DFT results

With r2SCAN+U, we obtain for PbFeIn2O6 (R3, rhombohedral) an EFG tensor eigenvalue Vzz for Pb of 19.8 ×10²¹ V/m², a quadrupole asymmetry parameter for lead of 0.00, an EFG tensor eigenvalue Vzz for Fe of 2.04 ×10²¹ V/m² and a quadrupole asymmetry parameter for iron of 0.00.
With r2SCAN+rVV10, we obtain for C6H9O9P3 (P-1, triclinic) an average electron effective mass of 3.00 m₀.
With DFT (r2SCAN), we obtain for La2Ta2O5Se2 (I4/mmm) an unscreened free-electron (Drude) plasma energy of 2.68 eV, a minimum unscreened ħω_p over polarizations of 0.76 eV, a ħω of the lowest plasmon of 1.44 eV, a width of the transparency window above the plasmon of 0.00 eV, a solar absorptance αs (opaque) of 69 % and a luminous transmittance T_lum for a 10 nm thin film of 85 %.
With r2SCAN+U, we obtain for Sr2Y2Cu2O7 (Ima2) a shortest Cu–O bond length of 1.91 angstrom, a shortest Y–O bond length of 2.15 angstrom and a shortest Sr–O bond length of 2.59 angstrom.